First-principles data

At the rev-vdW-DF2 level, the reaction Al(CH3)3Cl* + Cu* → Al(CH3)2Cl* + Cu(CH3)* on Al/Cu-terminated θ-CuAl2(101) (remark: this method puts whole depositions too far uphill) shows a ΔrE for separately adsorbed species of -0.47 eV.
According to optB88-vdW//rev-vdW-DF2, the reaction BH3* + Cl* → BH2* + HCl* on Ir(111) precovered with 7.8 Cl per nm² (1.03 nm² cell) (remark: not checked against measurements; the layer rearranges into a higher form than its reference, and a lower one may exist; an adsorbed state may be short-lived; the search may have missed a lower arrangement of the layer) has a ΔrE for separately adsorbed species of 0.14 eV.